Computed values

Within r2SCAN+rVV10, Ni2O6Te (P-31m) (remark: the magnetic order is undecided) is found to have a net magnetic moment of 0.00 μB/atom.

Within r2SCAN meta-GGA, GaMnY (P-62m) (remark: the magnetic order is undecided) is found to have a net magnetic moment of 0.00 μB/atom.

BrCl2Mo (R-3c) was studied in r2SCAN+U+rVV10, where its net magnetic moment equals 0.25 μB/atom.

Within r2SCAN+U+rVV10, CoMnO2 (Pna21) is found to have a net magnetic moment of 0.50 μB/atom.

Within optB86b-vdW, BaPdS3 (P63/mmc) is found to have a net magnetic moment of 0.00 μB/atom.

Within r2SCAN meta-GGA, NiO6PtSr3 (R-3c) is found to have a net magnetic moment of 0.00 μB/atom.

Within r2SCAN+D3, OsOBr (Pmmn) is found to have a net magnetic moment of 0.00 μB/atom.

B2Be2HfTa (P63/mmc) was studied in r2SCAN meta-GGA, where its net magnetic moment equals 0.00 μB/atom.

Within r2SCAN meta-GGA, La2PtSi2 (Immm) is found to have a net magnetic moment of 0.00 μB/atom.

KSe8V5 (C2/m) was studied in DFT (PBEsol), where its net magnetic moment equals 0.00 μB/atom.

Within r2SCAN meta-GGA, IrPtW (Pnma) is found to have a net magnetic moment of 0.00 μB/atom.

CdPRb (P-6m2) was studied in HSEsol, where its net magnetic moment equals 0.00 μB/atom.

Within r2SCAN+rVV10, BiBr6CsPb (Pc) is found to have a net magnetic moment of 0.00 μB/atom.

Within r2SCAN meta-GGA, CdLuPd (P-62m) is found to have a net magnetic moment of 0.00 μB/atom.

(H3O)I·H2O (P1) was studied in optB86b-vdW, where its net magnetic moment equals 0.00 μB/atom.

Within r2SCAN meta-GGA, B2Ir2Ru (R3m) is found to have a net magnetic moment of 0.00 μB/atom.

Hg3SSe3Tl2 (Cc) was studied in r2SCAN+rVV10, where its net magnetic moment equals 0.00 μB/atom.

CuO3V (Pnma) was studied in r2SCAN+rVV10, where its net magnetic moment equals 0.00 μB/atom.

LiNiMnO4 (Imma) was studied in r2SCAN meta-GGA, where its net magnetic moment equals 0.00 μB/atom.

ClH3KO4P (P63mc) was studied in r2SCAN+rVV10, where its net magnetic moment equals 0.00 μB/atom.

C2Mg2Th (P-3m1) was studied in r2SCAN meta-GGA, where its net magnetic moment equals 0.00 μB/atom.

Within r2SCAN meta-GGA, Ca6La3Os (P21/m) is found to have a net magnetic moment of 0.05 μB/atom.

Ga3Ir2LuSc2 (P3m1) was studied in DFT (PBE), where its net magnetic moment equals 0.00 μB/atom.

Within DFT (PBE), Be4SiB4 (Cc) is found to have a net magnetic moment of 0.00 μB/atom.

Within r2SCAN meta-GGA, RhZnZr2 (Fm-3m) is found to have a net magnetic moment of 0.00 μB/atom.

defect stannite Ga2Se4Zn (I-42m) was studied in HSEsol, where its net magnetic moment equals 0.00 μB/atom.

CsNdO3Zn (P63/mmc) was studied in r2SCAN meta-GGA (remark: 4f moments left out), where its net magnetic moment equals 0.00 μB/atom.

GeLi2O6Te (R3) was studied in r2SCAN+rVV10, where its net magnetic moment equals 0.00 μB/atom.

Within optB86b-vdW, Bi2O3 (Cm) is found to have a net magnetic moment of 0.00 μB/atom.

Ba2Cl6Mn (Fm-3m) was studied in DFT (PBE), where its net magnetic moment equals 0.00 μB/atom.

Within r2SCAN meta-GGA, Ca6Fe2Li2N5 (C2/m) is found to have a net magnetic moment of 0.00 μB/atom.

Within r2SCAN+rVV10, BK2NaP2 (C2/m) is found to have a net magnetic moment of 0.00 μB/atom.